rubidium zinc phosphate (#4); r2SCAN (remark: signs depend on the cell's orientation); d14 2.0 pC/N; d16 -6.6 pC/N; d21 -2.0 pC/N; d22 5.0 pC/N; d23 1.3 pC/N; d25 2.3 pC/N
GeSbTe3 (#160); PBEsol+SOC; a-axis resistivity at 300 K 30 μΩ cm; resistivity parallel to c at 300 K 39 μΩ cm